Calculated properties

formula & symmetry & case & theory & remark & result \\
\hline
decomposition of chemisorbed or physisorbed N(CH3)2 to surface-bound CH3NCH2 and H on Al/Co-terminated CoAl(110) & - & - & harmonic transition-state theory on rev-vdW-DF2 & this method missed its lab check on barriers & log10 of the forward rate constant in s⁻¹ (200 °C) 11.0; log10 of the forward rate constant in s⁻¹ (300 °C) 11.4; log10 of the forward rate constant in s⁻¹ (400 °C) 11.7; log10 of the backward rate constant in s⁻¹ (300 °C, per site at unit coverages) 2.8 \\
the aqueous cleavage of the Ti-O bond of Ti(OH)3-OSi(OH)3 (a cluster model of a silicate of Ti) by HF with H3O⁺ & - & 3 further explicit waters, etchant at 1 mol/L, its parts already together, a path on which the metal first binds the new group & ωB97M-V/SMD//B3LYP-D4 & this method missed its lab check; includes the metal's uptake of water; the metal may hold too few waters; forms with a further bridge, which can be much lower, were left out & electronic energy of the product complex relative to the separated reactants -118.0 kJ/mol \\
monoclinic indium gallium zinc oxide & No. 10 & substitutional iridium on the gallium site (Ir_Ga), Ga and Zn ordered in rows, charge +3, spin 1/2, about Cs symmetry, nucleus: Ga with 4 O at 1.85 to 1.94 Å, 3.24 Å from the atom with the most spin & HSE06 & the isotropic part lacks core polarization & isotropic ⁶⁹Ga hyperfine coupling a -3.21 MHz; axial ⁶⁹Ga hyperfine coupling b (A∥ = a + 2b) 0.29 MHz \\
H at the coincidence-lattice interface of Ru(0001) on Ti(0001) & - & area per solute 1.01 nm², surface cell ratio 16:13, relative rotation 13.9°, residual Ti strain 2.2% / 2.2% & r²SCAN & not checked against measurements; an idealized interface, with no sites tried inside the Ti; the conductor would break within itself first & free-surface segregation energy from an interstitial site in bulk Ru (negative if bound) (solute on the Ti fracture surface) -1.47 eV \\
Cr replacing Al at the 180° (11-20) DW in wurtzite-phase AlN & - & a-plane (armchair) inversion domain boundary, q = 0, one defect in every 107 Å² of boundary, no bowing during motion & HSE06 on r2SCAN+rVV10 geometries & not checked against measurements & barrier for the wall to step through the defect (easier direction) 1.841 eV; barrier for the wall to step through the defect (harder direction) 1.841 eV; highest overall climb for the wall to pass the defect (easier direction) 2.250 eV; highest overall climb for the wall to pass the defect (harder direction) 2.278 eV; barrier for the same area of wall without the defect 2.017 eV \\
aqueous conversion of [Pb(C3H4N2)(OH)(H2O)2]⁺ (seesaw, singlet, ligand bound by 1 ring N, protonated at ring N) to [Pb(C3H4N2)(OH)(H2O)]⁺ (trigonal pyramidal, singlet, ligand bound by 1 ring N, protonated at ring N) & - & balanced by liquid water; ligand, in any protonation state: pyrazole & ωB97M-V/SMD//B3LYP-D4 with 12 explicit outer waters and a learned potential's vibrations & not checked against measurements; unsure by about 10 kJ/mol & standard Gibbs energy change at 25 °C 11.0 kJ/mol \\
Ru (0001), bare & - & dichlorobis(cyclopentadienyl)hafnium adsorbed on a full inhibitor layer of butanethiol (bound by BuSH → C4H9S* + ½ H2; 5.7 per nm²), less one molecule per cell,, lateral cell area: 1.57 nm² & optB88-vdW//r2SCAN+rVV10 & not checked against measurements & molecular adsorption energy (negative if bound) -0.82 eV \\
isolated neutral B–O atom pair & - & lowest electronic state found, relative to the separated-atom limit & scalar-relativistic ωB97M-V & not checked against measurements & interaction energy (0.25 Å apart) 628.9 eV; interaction energy (0.3 Å apart) 422.4 eV; interaction energy (0.35 Å apart) 299.1 eV; interaction energy (0.4 Å apart) 221.6 eV; interaction energy (0.45 Å apart) 168.6 eV; interaction energy (0.5 Å apart) 127.0 eV \\
cubic platinum dialuminide & No. 225 & fluorite structure, uniaxial tension along [100], all other stress components relaxed & r²SCAN & past the first instability in r2SCAN & transverse strain (along [010], at 25% tensile strain) -8.3 %; transverse strain (along [010], at 27.5% tensile strain) -8.8 %; transverse strain (along [010], at 30% tensile strain) -9.4 %; transverse strain (along [010], at 32.5% tensile strain) -9.8 %; transverse strain (along [010], at 35% tensile strain) -10.1 %; transverse strain (along [010], at 37.5% tensile strain) -10.5 % \\
gas-phase dissociative electron attachment e⁻ + Ge(NMe2) → Ge + NMe2⁻ & - & - & PBE0-D3(BJ)//ωB97X-D3(BJ) & not checked against measurements; an atom's spin-orbit lowering may be too small & thermochemical threshold energy at 0 K 2.73 eV \\
monoclinic (P21/c) ZrO2 with Sn on 6.25% of the cation sites and uncompensated vacancies on 1.56% of the O sites & - & stress-free, one quasi-random Zr30Sn2O63 cell & r2SCAN+rVV10 & - & density 5.905 g/cm³; effective polar phonon frequency 341 cm-1 \\
amorphous-phase Si2N2O & - & reaction Si-N + NH3 → Si-NH2 + H-N of one molecule with one Si-N bond, cleavage of one 1.76 Å bond selected for a low-lying TS, attacked Si coordinated to 2 O and 2 N, departing N to 3 Si at 116° and 130° relative to the cleaved bond & r2SCAN on r2SCAN+rVV10 geometries & the same calculation in r2SCAN+rVV10 missed its lab check on reaction energies; a learned potential made the glass & reaction energy (from the free gas and the empty glass, negative if favourable) -0.47 eV \\
periclase (magnesia) & - & substitutional manganese on the magnesium site (Mn_Mg), charge q = 0, 2S = 5 & HSE06 & - & on-site force constant of Mn (in any direction) 12.1 eV/Å² \\
cubic metallic rhodium & No. 225 & uniaxial strain ⊥ (100), zero transverse strain & PBEsol & not checked against measurements; in r2SCAN an instability sets in before the peak & ideal strength in uniaxial strain (first peak of the true stress) 45.4 GPa; engineering tensile strain at the peak stress 24 % \\
amorphous In-Zn oxide (In:Zn = 1:3) & - & Zn atom (neighbours O at 1.83, 1.84 and 2.00 Å; nearest metal Zn at 2.94 Å; 2.37 Å from the defect) at an O vacancy (charge +2; the missing O was bonded to 4 Zn; nearest metals Zn at 2.4 Å, Zn at 2.5 Å, Zn at 2.6 Å, Zn at 2.6 Å and Zn at 3.3 Å) & LAK on r2SCAN geometries & such values missed their lab check; a learned potential made the glass; includes a lasting rearrangement of the glass & quadrupole coupling C_Q of ⁶⁷Zn 53.3 MHz; field-gradient asymmetry η 0.65 \\
cubic wolfram & No. 229 & sheared along [001] on (110), cell otherwise free to relax & RPBE & the same calculation in r2SCAN missed its lab check & ideal shear strength (first peak of the true stress) 27.2 GPa \\